Calculated properties

[r²SCAN] HfTa₁₁Si₂₄ (hafnium tantalum silicide) (space group C2, No. 5), (021) surface plane: surface energy γ = 2.27 J m-2
[r²SCAN] GdTa3O9 (space group P21/m): D_calc = 8.58 g/cc, E_hull (compound itself excluded from the hull) = -1 meV atom⁻¹, cohesive energy = 7.41 eV atom⁻¹
[r²SCAN+U+rVV10] PdSc₄O₈ (palladium scandium oxide) (space group Cmmm, No. 65), (021) surface plane (remark: perhaps lowered by a distortion): surface energy γ = 0.58 J m-2
[PBEsol] CaScSb (calcium scandium antimonide) (space group I4/mmm, No. 139): largest atom-resolved magnetic moment = 0.38 Bohr magnetons, magnetization = 0.09 T, magnitude of the spin polarisation of the Fermi-level density of states = 44 %, min(E_non-FM) − E_FM = 4 meV per magnetic atom
[r²SCAN] Ba₃RuO₇ (barium ruthenium oxide) (space group P4/mbm, No. 127): D_calc = 6.04 g/cc, E_hull (compound itself excluded from the hull) = 136 meV atom⁻¹, cohesive energy = 4.95 eV atom⁻¹
[HSE06] rhombohedral C₃N₆Tm₂ (remark: 4f levels left out): theoretical VBM–CBM gap = 5.38 eV
[r²SCAN+rVV10] HgCdSn₂Sb₄ (mercury cadmium tin antimonide) (space group I4̄, No. 82): elongation ratio of the Wulff shape = 1.09, flatness of the Wulff construction = 1, area-weighted mean surface energy from the Wulff construction = 0.53 J m-2, energy of formation of a 5 nm nanocrystal = 0.132 eV atom⁻¹, Wulff shape sphericity Ψ = 0.98, A({001})/A_total from the Wulff construction = 1.3 %
[the study of adsorption in HSE06+D4 (starting from r²SCAN's structures)] BaCaO2 (space group Pnma), (011) surface: F* adsorption energy ΔE_ads (hybrid DFT, HSE06+D4) = -0.457 eV
[r²SCAN] SrCu₂O₃ (strontium copper oxide) (space group Cmmm, No. 65): enthalpy of formation = -1.54 eV atom⁻¹
[r²SCAN+rVV10] Fe₂(CH₄N₂S)₂(NO)₄(S₂O₃) (space group P1̄, No. 2): shear elastic modulus = 7 GPa, Young's modulus of elasticity = 19 GPa
[r²SCAN+rVV10] Ca₃InSn₃ intermetallic (space group Imm2, No. 44): shear elastic modulus = 21 GPa, Young's modulus of elasticity = 54 GPa
[r²SCAN] orthorhombic perovskite CaHfS₃: volume per atom = 21.9 Å3/atom